First-principles data

PdPtCuAu in P4mm, #99
functional: DFT-r2SCAN
colour parameter L*: 83
CIE 1976 a* coordinate: 1
CIELAB b* (+ yellow, − blue): 5
CIE 1976 a,b chroma: 6